Calculated properties

r2SCAN (on a learned potential's structures, which DFT didn't relax again where its forces were small, with any size correction from that potential's own relaxations) run on AlLaSi3O9 (space group #188), ion: Cu, by: interstitial, directions: 1 finished: Cu interstitial migration energy Em = 1.73 eV